DFT results

A rhodium dopant on a titanium site (Rh(Ti)) in Ti-Ni compound Ti₃Ni₄ [R3̄] (1 in 12) was studied in PBEsol, where its density of states within about 0.4 eV of the Fermi level equals 0.848 states/eV per atom.
Within HSE06, the (001) surface of Zr2MoGe6 [C222] (13.7 Å film) is found to have a work function of 3.55 eV.
A nanosheet of ordered InTe₀.₅S₀.₅ was studied in HSE12, where its calculated widest gap near the Fermi level equals 1.943 eV and its calculated gap between filled and empty levels equals 1.943 eV.
Within PET-OMat-S (machine-learned potential), neutral antisite phosphorus on the indium sublattice (P(In)) (4-fold site) in In₂Al₂N₃P [P3m1] (32-atom cell, from the pure elements) is found to have a defect formation energy of -1.55 eV.